First-principles data

Ru-Fe compound RuFe2 (Fmmm)
functional: DFT-PBE
a-axis length: 2.875 Å
b-axis lattice constant: 4.279 Å
unit-cell edge length c: 12.47 Å
crystal density: 9.215 g cm⁻³
mean distance to the closest neighbouring atom: 2.487 Å
shortest nearest-neighbor distance: 2.447 Å

germanium diselenide (GeSe2) (I-42d)
functional: vdW-DF-cx
theoretical maximum bandgap in the neighbourhood of the Fermi energy: 1.591 eV
theoretical ε(lowest unoccupied) − ε(highest occupied): 1.591 eV
expt.: GeSe2 (amorphous): optical gap = 2.2 eV (optical absorption)

PdTeSe (P3m1)
functional: DFT-PBEsol
electronic density of states near the Fermi level (within about 0.4 eV): 0.424 states/eV per atom

Co2SbAsSe2 (P21)
functional: DFT-PBEsol
hole effective mass (harmonic mean over directions): 0.419 mₑ
G_Hill: 90.85 GPa
modulus of elasticity (Hill average): 221.8 GPa
ν (Hill average): 0.221
isotropic aggregate V_P: 5.631 km s⁻¹